| compound | space group | functional | result |
|---|---|---|---|
| tetragonal ordered Hf0.8Zr0.2N | I4/m | r²SCAN | elastic stiffness C11 550 GPa; elastic stiffness C12 162 GPa; elastic stiffness C13 121 GPa; elastic stiffness C33 601 GPa; elastic stiffness C44 126 GPa; elastic stiffness C66 159 GPa |
| orthorhombic Ta3FeRu2 | Cmmm | r²SCAN | elastic stiffness C44 90.1 GPa; elastic stiffness C55 94.1 GPa; elastic stiffness C66 74.0 GPa |
| tetragonal La2HfPt4Si3 | P-4m2 | r²SCAN | elastic stiffness C11 205 GPa; elastic stiffness C12 98.1 GPa; elastic stiffness C13 130 GPa; elastic stiffness C33 180 GPa; elastic stiffness C44 54.9 GPa; elastic stiffness C66 35.9 GPa |
| Ca4Mn3SbO12 | P-1 | r²SCAN+U | elastic stiffness C24 0.2 GPa; elastic stiffness C25 -1.1 GPa; elastic stiffness C26 -3.4 GPa; elastic stiffness C34 5.4 GPa; elastic stiffness C35 3.3 GPa; elastic stiffness C36 2.1 GPa |